Computed values

crystal	space group	case	functional	remark	result
TiN (100), bare	-	H2O adsorbed on a full inhibitor layer of butanethiol (bound by BuSH → C4H9S* + ½ H2; 5.6 per nm²), 1.78 nm² periodic slab model	r²SCAN+rVV10	this method missed its lab check on layers' densities and losses; includes a rearrangement of the surface	adsorption energy of the intact molecule, negative when bound -0.79 eV
zirconium trialuminide	I4/mmm, #139	(103) surface, outer planes as cut: Al/Zr/Al/Al at depths of 0.0/0.5/0.8/1.2 Å, axes: 4.0 × 4.0 × 17.3 Å	r²SCAN+rVV10//rev-vdW-DF2	not checked against measurements	surface energy σ (at mid-range chemical potentials) 2.18 J m⁻²
gas-phase dissociative ionization e⁻ + Ru(allyl)Br → RuBr + allyl⁺ + 2 e⁻	-	-	CCSD(T)//ωB97X-D3(BJ)	not checked against measurements	thermochemical threshold at 0 K 11.35 eV
indium gallium zinc oxide	R3m, #160	point defect W$_{Zn}$, modeled as ordered, net charge +4 per defect, ignoring phonon scattering by free carriers, mean over all directions	HSE06 (partly with r²SCAN force constants) + T-matrix and Boltzmann transport	the same calculation in r2SCAN missed its lab check on dopants that give free carriers; the defect's scattering is probably a little low; the real, disordered material conducts heat much less well	lattice thermal conductivity at 300 K for a defect concentration of 1 × 10¹⁷ cm⁻³ 25.4 W/m-K; 300 K lattice thermal conductivity at a defect density of 1E18 cm-3 25.1 W/m-K; phonon contribution to the thermal conductivity at 300 K with 1 × 10¹⁹ defects per cm³ 22.8 W/m-K; κ$_{latt}$(300 K) at a defect concentration of 1×10²⁰ cm⁻³ 15.4 W/m-K; κ$_{L}$ at 300 K with 1 × 10²¹ defects/cm³ 7.34 W/m-K
cuprite (cuprous oxide)	-	Cl$_{O}$–V$_{O}$, charge +1, atom: O with 4 Cu at 1.83 to 1.85 Å, 3.6 Å from the defect	r²SCAN	-	net Bader charge on O in the ground state -1.10 e; shift in the QTAIM atomic charge of O from its value in the defect-free crystal 0.00 e
In$_{3}$AlAs$_{4}$ (indium aluminum arsenide)	P$\bar{4}$3m, #215	point defect Fe$_{Al}$, ordered alloy, elemental reference states for all atomic chemical potentials	HSE06	a hybrid suits this metal reservoir poorly; not checked against measurements	formation energy (E$_{F}$ = E$_{g}$/2) 1.49 eV; stable charge state q at midgap E$_{F}$ -1 e; formation energy in the 0 charge state with the Fermi level at the valence band maximum 1.55 eV; formation energy in the -1 charge state with the Fermi level at the valence band maximum 2.01 eV
atomic O adsorbed on Mo(110) precovered with 11.4 O per nm²	-	1.75 nm² cell	optB88-vdW//rev-vdW-DF2	the same calculation in rev-vdW-DF2 missed its lab check on clean surfaces; the layer rearranges into a lower form than its reference	formation energy (reference species: H$_{2}$O(g), H$_{2}$(g)) -1.06 eV
dissociation of SiH$_{2}$N(C(CH$_{3}$)(NCH$_{3}$))(CH$_{3}$)* into Me-amd* and SiH$_{2}$* on Ir(111)	-	Me-amd: N,N'-dimethylacetamidinate	RPBE//rev-vdW-DF2	not checked against measurements	ΔE of reaction with adsorbates at infinite separation -0.66 eV
HNEtMe adsorbed on bare C54-TiSi2(001)	-	coverage 0.64 per nm², intact	rev-vdW-DF2	the thin slab distorts; the surface is metastable, as it has a lower form	minimum N-Ti distance between adsorbate N and surface Ti 2.32 angstrom
Mg_Mo defect in a free-standing 2H-MoS$_{2}$ monolayer	-	-	HSE06	a charge is only barely stable; such values missed their lab check	(-1/-2) double acceptor level above the valence band 2.22 eV; (-1/-2) double acceptor level below the conduction band 0.01 eV; ε(-1/-2) − E$_{vac}$ -4.16 eV
Sc(cyclo[C(CH2)CHCHCHCH]) adsorbed on Al/Sc-terminated Al3Sc(111)	-	-	rev-vdW-DF2	this method missed its lab check	E$_{f}$ [reference phases: Sc(s), CH$_{4}$(g), H$_{2}$(g)] 4.62 eV
4H-silicon carbide	P6$_{3}$mc, #186	point defect O$_{C}$, 4H polytype, charge 0, on the C site with 4 Si at 1.89 Å, atom: Si with 1 O at 1.68 Å and 3 C at 1.84 to 1.91 Å, 1.7 Å from the defect	r²SCAN ΔSCF	such values missed their lab check; the frozen core may make Si's shifts 10 to 20% too large	Si 2p binding energy shift with respect to the corresponding site in the pristine bulk 0.65 eV; Si 2p binding energy minus its site-averaged value in the defect-free lattice 0.67 eV; initial-state component of the silicon 2p XPS chemical shift, referenced to the same crystallographic site in the defect-free host 0.51 eV; final-state contribution to the Si 2p core-level shift relative to the same site in the perfect crystal 0.14 eV